C₆N₆O₃ in P2₁/c, monoclinic, at 6 GPa; HSE06+D3(BJ); theoretical VBM–CBM gap 4.8 eV